First-principles data

crystal & space group & theory & K0 [GPa] \\
\hline
W2MoO9 & P-3m1, No. 164 & PET-OMat-S (machine-learned potential) & 210 \\
SiSn & P63mc & r2SCAN meta-GGA & 63 \\